Calculated properties

With r²SCAN-L, we obtain for the Si_{i} (q = 0) defect in Si7C5Ge2 in Imm2 (28-atom supercell, referenced to the pure elements) (remark: doubtful: it includes the strain energy of another functional's geometry) a formation energy of 3.26 eV.

Calculations on the Va_{Ga} (q = 0) defect in MgPd4Zn2Ga in P4/mmm (32-atom supercell, referenced to the pure elements) with DFT (PBEsol) yield a formation energy of 1.77 eV.